DFT results

L12 PtNi₃ (Pm3̄m, cubic), biaxially strained by -1% in the (110) plane; LDA (remark: doubtful); strain energy: 3.160 meV atom⁻¹; mean in-plane normal stress in the tension-positive convention: -4.582 GPa
rock-salt CaTe (Fm-3m), +4.5% biaxial strain in the (110) plane; OFR2; strain energy: 29.34 meV atom⁻¹; mean in-plane normal stress in the tension-positive convention: 3.288 GPa
AlN (Fm-3m), -1.5% biaxial strain in the (111) plane, other dimensions held; r²SCAN; strain energy: 9.663 meV atom⁻¹; mean in-plane normal stress in the tension-positive convention: -12.57 GPa
tetragonal PbTiO₃, biaxially strained by +3% in the (100) plane; PET-OMAD-S+D3(BJ) (machine-learned potential); strain energy: 11.84 meV atom⁻¹; mean in-plane normal stress in the tension-positive convention: 4.783 GPa